* Ti2SnB (R-3m, #166): BEEF-vdW ΔH_f -0.52 eV per atom
* LuAlB4 (Pbam, #55): r2SCAN net magnetization 0.00 μB per atom